Simulation summary

1. Mn₅S₄Se (space group R3m): MACE-MPA-0 (machine-learned potential) elastic stiffness coefficient c44 7.98 GPa, Poisson's ratio νH in the Hill approximation 0.365, aggregate compressional wave velocity VP 3.576 km s⁻¹, polycrystalline shear wave velocity 1.648 km s⁻¹, θD from elastic constants 192.8 K